First-principles data

In7N2P4As (space group R3m, no. 160), uniaxial strain ε = -2.25% along [11-20] / PET-MAD-S 1.6 (machine-learned potential) / lowest optical-branch frequency at the BZ center (negative for an imaginary mode): 27.65 cm⁻¹